- LaY3Po4 in Pm-3m: r2SCAN meta-GGA mean density of states in a window of roughly ±0.4 eV centred on E_F 0.680 states/eV per atom, max. Γ phonon freq. (computed cell) 151.1 cm⁻¹
- kaolinite (H4Al2Si2O9), 2D form, 1 layer thick: HSEsol calculated lowest direct band-gap energy E_dir 5.896 eV
- (100)-oriented tetragonal Ba2CrO3F surface in P4/nmm, film thickness 5.9 Å: HSE06 hybrid DFT ionization potential (IP) 3.4 eV
- (110)-oriented tetragonal TiCo2Sn surface in P4/mmm, film thickness 8.7 Å: r2SCAN meta-GGA (remark: doubtful) WF 4.4 eV
- (001)-oriented orthorhombic ordered K0.5Li0.5CuCl2 surface in I222, film thickness 4.0 Å: HSE06 hybrid DFT conduction band minimum below the vacuum level 2.1 eV
- cubic NbVF6 in Fm-3m, Zr on the Nb site, 1/4 substitution: r2SCAN+rVV10 (remark: not the ground state) mean density of states in a window of roughly ±0.4 eV centred on E_F 0.482 states/eV per atom, spin polarisation in the vicinity of the Fermi level -18.14 %, M_tot per cell 8.902 Bohr magnetons, maximum local spin moment 2.313 Bohr magnetons
- Ga2AlB2As5 in R3m, neutral Ga vacancy (site 1 of 2), 30-atom cell, from the pure elements: HSE06 hybrid DFT (remark: doubtful: it includes the strain energy of another functional's geometry) defect formation enthalpy ΔH_f 2.7 eV
- (10-10)-oriented hexagonal ZrTa2 surface in P6_3/mmc, film thickness 4.8 Å: MVS mean density of states in a window of roughly ±0.2 eV centred on E_F 1.137 states/eV per atom
- tetragonal ordered Ga1.5Al1.5N2P in P-4m2, C on the P site, 1/8 substitution: DFT (PBEsol) (remark: doubtful) M_tot per cell 0.282 Bohr magnetons, maximum local spin moment 0.048 Bohr magnetons
- (110)-oriented tetragonal Hf5Ru4Ni surface in P4/mmm, film thickness 4.5 Å: r2SCAN meta-GGA WF 4.1 eV
- FrPbCO3F in P-6m2: r2SCAN meta-GGA average volume per atom 19 Å³/atom
- tetragonal Ti4NbN4 in I4/m, neutral vacant Ti site, 36-atom cell, μ_i = μ_i(pure element): r2SCAN meta-GGA defect formation enthalpy ΔH_f 3.7 eV
- In2BP3 in I-4m2, Fe substituting for In, 1 in 10: DFT (PBEsol) maximum local spin moment 0.869 Bohr magnetons
- Sc8Bi3SbS4 in Fmm2: r2SCAN meta-GGA E_form -1.4 eV atom⁻¹
- Ba3Ga2Si4 in C2/m, Cu substituting for Ga, 1 in 6: BEEF-vdW mean density of states in a window of roughly ±0.4 eV centred on E_F 0.427 states/eV per atom
- (001)-oriented tetragonal Cu4MnTe4 surface in I-42m, film thickness 17.7 Å: HSE06 hybrid DFT WF 4.9 eV
- cubic CaCu3Sn4O12 in Im-3, neutral vacant Cu site, 40-atom simulation cell: r2SCAN meta-GGA M_tot per cell 3 Bohr magnetons, maximum local spin moment 0.678 Bohr magnetons
- tetragonal ordered Cs0.75Rb0.25BaAs0.5Sb0.5 in I4mm: r2SCAN meta-GGA average volume per atom 49 Å³/atom
- Hf2Ta2C3N in Pmmm, neutral Hf vacancy (next to 4 C and 2 N), 32-atom cell: HISS mean density of states in a window of roughly ±0.4 eV centred on E_F 0.140 states/eV per atom
- tetragonal TiPd14Sn in P4/mmm, neutral vacant Pd site (site 1 of 5), 32-atom cell, μ_i = μ_i(pure element): SevenNet-0 (machine-learned potential) defect formation enthalpy ΔH_f 1.2 eV
- KMnTe2 in I-4m2, (100) surface, 4.3 Å film: TM WF 4.5 eV
- (010)-oriented monoclinic Ru3CoNi2 surface in Cm, film thickness 6.5 Å: DFT (PBEsol) WF 4.7 eV
- tetragonal AgCu2Al in P4mm: GAM (remark: doubtful: it includes the strain energy of another functional's geometry) E_form 0.0 eV atom⁻¹
- Co2Al5 in P63/mmc: r2SCAN+rVV10 mean density of states in a window of roughly ±0.4 eV centred on E_F 0.256 states/eV per atom
- tetragonal PuGa6 in P4/nbm, La on the Pu site, 1/4 substitution: DFT (PBEsol) (remark: not the ground state) cell parameter a 5.879 Å, lattice parameter c 7.608 Å, average bond length at the dopant site (12 nearest neighbors) 3.189 Å, change in cell volume per atom 1.544 %
- trigonal ordered Pt2AgSe1.5S1.5 in P3m1: r2SCAN meta-GGA incompressibility 66 GPa
- rhombohedral GeS in R3m, P on the S site, 1/16 substitution: DFT (PBEsol) cell parameter a 3.723 Å, lattice parameter c 9.502 Å, average bond length at the dopant site (6 nearest neighbors) 2.597 Å, change in cell volume per atom -1.070 %
- monoclinic Si3CN4 in Pm: RPA@r2SCAN ΔE_mix vs. Pnnm CN and Pnnm SiN 183.9 meV atom⁻¹
- (100)-oriented orthorhombic Zn3SSeTe surface in Imm2, film thickness 10.1 Å: OFR2 ionization potential (IP) 5.3 eV
- K2NiF4-type Sr2RuO4, Cl on the O site (next to 2 Ru), 25% Cl doping: r2SCAN meta-GGA change in cell volume per atom 35.09 %
- cubic Hf4Ta4Mn7Ru in P-43m: SevenNet-l3i5 (machine-learned potential) E_form -0.2 eV atom⁻¹
- cubic MgRuNiGa in F-43m: DFT (PBEsol) mean density of states in a window of roughly ±0.2 eV centred on E_F 0.409 states/eV per atom, average electron speed at the Fermi level 5.431 10⁵ m/s, polycrystalline shear modulus in the Voigt-Reuss-Hill approximation 79.12 GPa, E_Hill 203.9 GPa, single-crystal elastic constant C11 235.9 GPa, single-crystal elastic constant C12 122.8 GPa